Simulation summary

rev-vdW-DF2 gives SiH3F adsorbed on Ru/Si-terminated CsCl-type RuSi(110) (remark: some starts fell apart, so it may be short-lived) a zero-point energy change on adsorption (ΔZPE) of -0.01 eV, a q_Bader(ads) of 0.05 e, a Δφ on adsorption at 0.97 nm² per adsorbate of 0.05 eV and an ω_max of the adsorbate (harmonic) of 2169 cm-1.
rev-vdW-DF2 gives Mo((CH3)3CN)2(N(CH3)2)2 adsorbed on Si-terminated tetragonal MoSi2(112) a zero-point energy change on adsorption (ΔZPE) of 0.11 eV, a q_Bader(ads) of -0.96 e, a Δφ on adsorption at 1.65 nm² per adsorbate of -1.13 eV and an ω_max of the adsorbate (harmonic) of 3057 cm-1.
rev-vdW-DF2 gives CH3CH2CH3 adsorbed on Co(0001) a zero-point energy change on adsorption (ΔZPE) of -0.01 eV, a q_Bader(ads) of -0.03 e, a Δφ on adsorption at 0.85 nm² per adsorbate of -0.40 eV and an ω_max of the adsorbate (harmonic) of 2996 cm-1.
rev-vdW-DF2 gives MeCpH adsorbed on Ir(111) (MeCpH: 1-methylcyclopentadiene) a zero-point energy change on adsorption (ΔZPE) of 0.03 eV, a q_Bader(ads) of -0.09 e, a Δφ on adsorption at 1.03 nm² per adsorbate of -1.09 eV and an ω_max of the adsorbate (harmonic) of 3012 cm-1.
rev-vdW-DF2 gives HBr adspecies on the Si termination of Mo₃Si(110) (remark: some starts fell apart, so it may be short-lived) a zero-point energy change on adsorption (ΔZPE) of 0.03 eV, a q_Bader(ads) of 0.00 e, a Δφ on adsorption at 1.35 nm² per adsorbate of -0.30 eV and an ω_max of the adsorbate (harmonic) of 2293 cm-1.
rev-vdW-DF2 predicts that CH₃CH(CH₃)NCHCHNC(CH₂)CH₃ adsorbed on the Ni/Si-terminated NiSi(111) surface has a zero-point energy change on adsorption (ΔZPE) of 0.07 eV, a q_Bader(ads) of -2.39 e, a Δφ on adsorption at 1.54 nm² per adsorbate of -0.83 eV and an ω_max of the adsorbate (harmonic) of 3115 cm-1.
rev-vdW-DF2 gives CH₃NH₂ on the (111) surface of molybdenum a zero-point energy change on adsorption (ΔZPE) of 0.07 eV, a q_Bader(ads) of 0.03 e, a Δφ on adsorption at 1.2 nm² per adsorbate of -0.67 eV and an ω_max of the adsorbate (harmonic) of 3387 cm-1.
rev-vdW-DF2 gives AlHCl₂ on the (110) surface of tungsten a zero-point energy change on adsorption (ΔZPE) of 0.03 eV, a q_Bader(ads) of -0.42 e, a Δφ on adsorption at 1.14 nm² per adsorbate of 0.28 eV and an ω_max of the adsorbate (harmonic) of 1522 cm-1.
rev-vdW-DF2 gives AlHCl₂ on the (0001) surface of ruthenium a zero-point energy change on adsorption (ΔZPE) of 0.02 eV, a q_Bader(ads) of 0.26 e, a Δφ on adsorption at 1.02 nm² per adsorbate of 0.41 eV and an ω_max of the adsorbate (harmonic) of 1697 cm-1.
rev-vdW-DF2 gives HCHO adspecies on the Al termination of RuAl(100) a zero-point energy change on adsorption (ΔZPE) of 0.07 eV, a q_Bader(ads) of -1.55 e, a Δφ on adsorption at 1.07 nm² per adsorbate of 0.69 eV and an ω_max of the adsorbate (harmonic) of 2871 cm-1.
rev-vdW-DF2 predicts that P(CH₃)₃ on the (111) surface of copper has a zero-point energy change on adsorption (ΔZPE) of 0.04 eV, a q_Bader(ads) of 0.21 e, a Δφ on adsorption at 0.9 nm² per adsorbate of -1.31 eV and an ω_max of the adsorbate (harmonic) of 3021 cm-1.
rev-vdW-DF2 predicts that SiBr₂Cl₂ adspecies on the Si termination of NbSi₂(10-12) has a zero-point energy change on adsorption (ΔZPE) of 0.02 eV, a q_Bader(ads) of -0.04 e, a Δφ on adsorption at 1.53 nm² per adsorbate of -0.09 eV and an ω_max of the adsorbate (harmonic) of 579 cm-1.
rev-vdW-DF2 gives HCN on Al-terminated θ-CuAl₂(001) (remark: the surface itself rearranges) a zero-point energy change on adsorption (ΔZPE) of 0.05 eV, a q_Bader(ads) of -2.64 e, a Δφ on adsorption at 1.46 nm² per adsorbate of 0.09 eV and an ω_max of the adsorbate (harmonic) of 2906 cm-1.
rev-vdW-DF2 predicts that CO2 adsorbed on Ni(111) has a zero-point energy change on adsorption (ΔZPE) of 0.01 eV, a q_Bader(ads) of -0.04 e, a Δφ on adsorption at 0.85 nm² per adsorbate of -0.07 eV and an ω_max of the adsorbate (harmonic) of 2326 cm-1.
rev-vdW-DF2 predicts that CF₃CHO on the (111) surface of rhodium has a zero-point energy change on adsorption (ΔZPE) of 0.03 eV, a q_Bader(ads) of -0.59 e, a Δφ on adsorption at 1.01 nm² per adsorbate of 0.23 eV and an ω_max of the adsorbate (harmonic) of 2905 cm-1.
rev-vdW-DF2 gives SiCl4 adsorbed on Ni-terminated δ-Ni2Si(100) (axes b < a < c) a zero-point energy change on adsorption (ΔZPE) of 0.02 eV, a q_Bader(ads) of -0.03 e, a Δφ on adsorption at 1.05 nm² per adsorbate of -0.71 eV and an ω_max of the adsorbate (harmonic) of 603 cm-1.